First-principles data

Formula	Space group	System	Method	Remark	Electron effective mass [m0]
T-YNbO₄	-	biaxial ε∥ = +2%, (001) plane	LDA	-	1.96
Na2ZnSiS4	I-4	at 2 GPa	rev-vdW-DF2+U	-	0.29
MgBH5	C2/c	-	r2SCAN	-	0.61
C₁₀H₈ClNO₂S	P1̄	-	r²SCAN+D3(BJ)	doubtful	3.32
HgAlInS₂Te₂	C2	-	LDA	-	0.13
MgCdZn2S4	I-42m	-	r2SCAN	-	0.21
SbIn3S6	P21/m	-	PBEsol	-	0.36
AlGa₃Sn₄O₁₄	P1	at the lattice parameters of AlGa₃Ge₄O₁₄	r2SCAN	doubtful: a control may not isolate what it is meant to, or may not be quite as described	0.28